Computed values

the first intermediate in the aqueous cleavage of the B-N bond of B(OH)2-NHSiH3 (a cluster model of SiBN) by OH⁻, 3 further explicit waters, etchant at 1 mol/L, associative path; at this point: adduct / B3LYP-D4/C-PCM / B(central)–N(leaving) bond length 1.544 Å
first intermediate in the aqueous cleavage of the B-N bond of B(OH)2-NHB(NH2)2 (a cluster model of boron nitride) by H3PO4, 3 further explicit waters, etchant at 1 mol/L, associative path; at this point: adduct / B3LYP-D4/C-PCM / B(central)–N(leaving) bond length 1.519 Å